With rev-vdW-DF2//r²SCAN+rVV10, we obtain for the reaction Mo(NtBu)2(NMe2)2 → Mo(NtBu)2(NMe2)* + NMe2* (Mo(NtBu)2(NMe2)2 = bis(tert-butylimido)bis(dimethylamido)molybdenum) at a full inhibitor layer of aniline (bound by aniline → C6H6N* + ½ H2; 2.7 per nm²), less one molecule per cell, on bare W(110) (1.48 nm² cell) (remark: not checked against measurements; an unconfirmed saddle) an E_TS − E(separated reactants) of 0.13 eV, an energy barrier with respect to the adsorbed state of 1.17 eV and an inhibitor-induced shift in transition-state energy (inhibited minus uninhibited surface, each at its best site) of 4.88 eV. With rev-vdW-DF2//r²SCAN+rVV10, we obtain for the reaction [C6H6N]* + Hf(MeCp)2Me2 → Me* + [C6H6N]Hf(MeCp)2Me* (Hf(MeCp)2Me2 = dimethylbis(methylcyclopentadienyl)hafnium) at a full inhibitor layer of aniline (bound by aniline → C6H6N* + ½ H2; 1.9 per nm²) on Ru (0001), bare (in-plane cell area 1.57 nm²) (remark: not checked against measurements; an unconfirmed saddle) an E_TS − E(separated reactants) of -0.37 eV and an energy barrier with respect to the adsorbed state of 0.46 eV. Calculations on the reaction O-H* + Hf(NMe2)4 → O-Hf(NMe2)3* + HNMe2 (Hf(NMe2)4 = tetrakis(dimethylamido)hafnium) at a full inhibitor layer of 1,2,4-triazole (bound by triazole + OH* → C2H2N3* + H2O; 4.2 per nm²), less one molecule per cell, on amorphous HfO2 film surface with an areal OH density of 6.7/nm² (in-plane cell area 1.19 nm²) with HSE06-D3(BJ)//r²SCAN+rVV10 (remark: not checked against measurements; one patch of a glass that a learned potential made; the top may be a constrained point on the way into the layer) yield an E_TS − E(separated reactants) of -0.45 eV, an energy barrier with respect to the adsorbed state of 0.77 eV and an inhibitor-induced shift in transition-state energy (inhibited minus uninhibited surface, each at its best site) of 1.61 eV.